DFT results

According to r2SCAN, a (100) slab of GaPdHo [Pnma, orthorhombic] (terminated by Ho over Ho and, on the other side, terminated by Ga over Pd) has an average surface energy of the two slab faces of 1.41 J/m^2 and a mean tensile surface stress averaged over in-plane directions of 0.8 N/m.

At the r2SCAN level, a (101) slab of TaTiGe2Sb2 [P4mm, tetragonal] (terminated by Sb over Ge) shows an average surface energy of the two slab faces of 1.32 J/m^2 and a mean tensile surface stress averaged over in-plane directions of 1.9 N/m.